## Zn2Cd4Te5Se in Cm
r2SCAN results
directionally averaged hole effective mass (harmonic mean): 0.256 m_e
frequency of the highest optical mode at Γ in the computed cell: 195.7 cm^-1
E_mix (ref. Cd6Te5Se and Zn6Te5Se, both Cm): 7.757 meV/atom

## 2H-CuAlO2 in P63/mmc
DD-r2SCANH results
calculated bandgap energy: 3.8 eV